Computed values

Task: estimate the r2SCAN result for Tc on Hf's site in monoclinic HfO2 (net spin 1 μB at charge +2 and 2 μB at charge +1) (remark: the host also self-traps holes; such energies were too low in their lab check).
Answer: vertical photoionization energy (hole release from charge +2) 1.43 eV

Q: What does HISS give for a C-for-Si substitution adjacent to an interstitial H atom (C$_{\mathrm{Si}}$–H$_{\mathrm{i}}$) in beta-Si$_{3}$N$_{4}$ (M$_{tot}$ = 1 μ_B at q = -2, M$_{tot}$ = 0 μ_B at q = -3, metastable state at q = -2) (remark: one charge is never the lowest (negative U); such values missed their lab check)?
A: The vertical photoionization energy (electron release from charge -3) is 4.62 eV and the vertical emission energy if radiative (hole capture at charge -3) is 2.00 eV.

Q: What does DD-r²SCAN give for interstitial O (O$_{\mathrm{i}}$) in sapphire (Al$_{2}$O$_{3}$) (total magnetic moment 0 μB for q = 0 and 1 μB for q = -1) (remark: a lower electronic state was found; one charge is never the lowest (negative U); such values missed their lab check)?
A: The vertical photoionization energy (electron release from charge -1) is 7.86 eV and the vertical emission energy if radiative (hole capture at charge -1) is 2.29 eV.

Task: estimate the HSE06 result for Mg on Si's site in α-quartz SiO2 (space group P3221) (net spin 0 μB at charge 0 and 1 μB at charge -1) (remark: it has rearranged away from the named sites; a lower electronic state was found; such energies were too low in their lab check).
Answer: vertical photoionization energy (hole release from charge 0) 7.78 eV